At the hybrid DFT (HSE06) level, HgAl$_2$O$_4$ [Fd$\bar{3}$m, #227] shows a total magnetic moment per atom of 0.00 Bohr magnetons per atom.
At the DFT (r2SCAN) level, NaLi5Sn2 [I-42d] shows a total magnetic moment per atom of 0.00 Bohr magnetons per atom.
According to DFT (r2SCAN), BiHg$_2$F$_5$ [Cm, #8] has a total magnetic moment per atom of 0.00 Bohr magnetons per atom.
According to DFT (r2SCAN), Ba4HfSn3O12 [Im-3m] has a total magnetic moment per atom of 0.00 Bohr magnetons per atom.